HSE06 hybrid DFT run on beta-Ga2O3 [C2/m, monoclinic], vacancy–In defect pair (V_Ga–In_Ga), charge -2, spin 1/2, on the Ga site with 4 O at a mean 1.84 Å and the Ga site with 6 O at a mean 2.00 Å, about Cs symmetry, nucleus: O with 2 Ga at 1.97 to 1.98 Å, with the most spin finished: principal ¹⁷O hyperfine value (smallest in size) = 87.3 MHz, principal ¹⁷O hyperfine value (middle in size) = 89.7 MHz, principal ¹⁷O hyperfine value (largest in size) = -317 MHz, core-polarization part of the isotropic ¹⁷O hyperfine coupling = 116 MHz
r2SCAN-D4/SMD//B3LYP-D4 run on Si–O bond cleavage by aqueous F⁻ in the low-k organosilicate cluster model Si(CH3)(OH)2-OSiH3, 4 additional explicit water molecules, 1 M etchant, associative mechanism (remark: this method missed its lab check; the change with temperature is unreliable) finished: log10 of the Eyring rate per bond in s⁻¹ (80 °C, 1 mol/L of etchant) = 3.2
r2SCAN meta-GGA run on In-Ga-O in the amorphous phase (In:Ga at. ratio 2:1), O atom (bonded to 1 In and 2 Ga; 2.71 Å from the defect) at interstitial H (charge -1; as H on metal; nearest metals Ga at 1.5 Å, In at 2.5 Å, Ga at 2.6 Å, Ga at 3.1 Å and In at 3.4 Å) (remark: not checked against measurements; a learned potential made the glass; usually not the lowest form at this charge; includes a lasting rearrangement of the glass; without the cell's charged background, about 0.2 eV higher per unit of positive charge; with the core hole its sign may differ) finished: initial-state O 1s binding-energy shift (relative to its element's mean in the defect-free film) = 0.12 eV, initial-state O 1s binding-energy shift (relative to the same atom without the defect) = 0.28 eV
HSE06 ΔSCF on r2SCAN+rVV10 geometries run on clean monoclinic HfO2(001) surface, Si atom (bonded to 2 N and 2 C) of intact adsorbed SiMe2(NMe2)2, adsorbed at a surface density of 0.95 × 10¹⁴ per cm² (remark: not checked against measurements; the surface is metastable, as it has a lower form; a bond of the surface opens) finished: core-level Si 2p3/2 binding-energy shift (relative to Si bonded to 2 N and 2 C in gaseous SiMe2(NMe2)2) = 0.86 eV
HSE06-D3(BJ)//r2SCAN+rVV10 run on NiO in its bulk form [Fm-3m], etch reaction NiO(s) + 2 HCl(g) + 2 PMe3(g) → NiCl2(PMe3)2(g) + H2O(g) (remark: only r2SCAN+rVV10 has a lab check's verdict; another spin state is close in energy) finished: overall reaction energy per atom removed = -2.09 eV
r2SCAN+rVV10 run on tetragonal ordered Mg0.5Zn0.5Se [P-4m2, tetragonal], interstitial Fe (Fe_i), ordered phase of the alloy finished: distance from the Fe atom to its nearest neighbour, Se (charge +3) = 2.42 Å, distance from the Fe atom to its nearest neighbour, Se (charge +2) = 2.48 Å, distance from the Fe atom to its nearest neighbour, Se (charge +1) = 2.40 Å, distance from the Fe atom to its nearest neighbour, Se (charge 0) = 2.28 Å
DD-PBE0 on HSE06 geometries run on alpha-Al2O3 [R-3c, rhombohedral], Zn–Y defect pair (Zn_Al–Y_Al), charge 0, spin 1/2, about C1 symmetry, nucleus: Al with 6 O at 1.85 to 1.96 Å, 1.92 Å from the atom with the most spin (remark: the isotropic part lacks core polarization) finished: isotropic ²⁷Al hyperfine coupling a = -17.2 MHz, axial ²⁷Al hyperfine coupling b (A∥ = a + 2b) = 1.41 MHz
PBEsol on rescaled r2SCAN geometries run on cubic CoSi [P213, cubic], B hopping between interstitial positions (remark: not checked against measurements) finished: migration barrier for diffusion in three dimensions (without zero-point energy) = 1.59 eV, migration barrier for diffusion in three dimensions (with zero-point energy from r2SCAN) = 1.55 eV